Simulation summary

Within HSE06 on r²SCAN geometries (VASP), Ge substituting for Ga at the (110) antiphase boundary in GaP [F-43m, No. 216] (after in-plane rigid-body translation from the ideal structure, charge state +1, relative to the same site in the bulk) (remark: not checked against measurements; the reference site may not be converged) is found to have a segregation energy at a site with 3 phosphorus and 1 gallium neighbours, 0.9 Å from the fault centre of -0.398 eV and a site energy at 2.9 Å from the fault center with 4 P neighbors of 0.066 eV.
Substitutional V on the Si site at the (3,1) single Shockley stacking fault on the (0001) plane in SiC [P63mc, No. 186] (4H polytype, Zhdanov notation read towards the Si face, charge state +1, referenced to its bulk cubic site on the lower-energy side of the polar fault) was studied in PBEsol on rescaled r²SCAN geometries (VASP) (remark: not checked against measurements; uncertain by about 0.005 eV from the potential step across the fault), where its site energy at 0.9 Å from the fault center toward the anion face (cubic stacking) equals 0.021 eV, its segregation energy in a hexagonally stacked layer 1.6 Å from the fault centre towards the cation face equals 0.035 eV and its site energy at 3.5 Å from the fault center toward the anion face (cubic stacking) equals 0.004 eV.
Within HSE06 on r²SCAN geometries (VASP), He in an interstitial site at the intrinsic (111) stacking fault in Ge [Fd-3m, No. 227] (q = 0, with respect to the lowest-energy site in the bulk) (remark: not checked against measurements) is found to have a site energy at 1.7 Å from the fault center with 6 Ge neighbors of -0.271 eV.
Within r²SCAN (VASP), H_i at the (111) ESF in GaAs [F-43m, No. 216] (q = +1, with respect to the lowest-energy bulk site on the polar fault's low-energy side) (remark: not checked against measurements; uncertain by about 0.005 eV from the potential step across the fault) is found to have a site energy at 8.2 Å from the fault center toward the cation face, next to 1 As of 0.003 eV and a defect site energy at a distance of 9.3 Å from the central plane of the fault in the anion-face direction (coordination: 1 As) of 0.516 eV.
Within r²SCAN (VASP), Si substituting for In at the (111) coherent twin boundary in InP [F-43m, No. 216] (rotation twin, charge state +1, relative to the same bulk site on the lower-energy side of the polar boundary) (remark: not checked against measurements; uncertain by about 0.005 eV from the potential step across the fault) is found to have a site energy at 1.3 Å from the fault center toward the anion face (hexagonal stacking) of 0.037 eV, an E_site at d = 2.1 Å from the fault center (cation-face side, cubic layer) of -0.010 eV, a site energy at 4.7 Å from the fault center toward the anion face (cubic stacking) of 0.018 eV and an E_site at d = 5.6 Å from the fault center (cation-face side, cubic layer) of -0.001 eV.
Within PBEsol on rescaled r²SCAN geometries (VASP), Se_Sb at the ISF on the (111) plane in AlSb [F-43m, No. 216] (charge q = +1, vs. the same site in the bulk on the polar fault's lower-energy side) (remark: not checked against measurements; uncertain by about 0.005 eV from the potential step across the fault) is found to have a site energy at 0.5 Å from the fault center toward the anion face (hexagonal stacking) of 0.003 eV and a segregation energy in a hexagonally stacked layer 3.1 Å from the fault centre towards the cation face of 0.000 eV.
Ga_Si at the ISF on the (111) plane in Si [Fd-3m, No. 227] (charge state -1, relative to its bulk site) was studied in r²SCAN (VASP) (remark: not checked against measurements; may be wrong, to judge by measurements), where its site energy at 0.4 Å from the fault center (hexagonal stacking) equals -0.035 eV, its site energy at 2.8 Å from the fault center (hexagonal stacking) equals -0.032 eV, its site energy at 3.6 Å from the fault center (cubic stacking) equals -0.006 eV, its site energy at 5.9 Å from the fault center (cubic stacking) equals -0.002 eV and its site energy at 9.8 Å from the fault center (cubic stacking) equals -0.001 eV.
Within PBEsol on rescaled r²SCAN geometries (VASP), Ca on Al's site at the intrinsic stacking fault on (111) in Al [Fm-3m] (relative to its site in the bulk) (remark: not checked against measurements) is found to have a site energy at 1.2 Å from the fault center (hexagonal stacking) of -0.210 eV and a site energy at 3.5 Å from the fault center (cubic stacking) of -0.125 eV.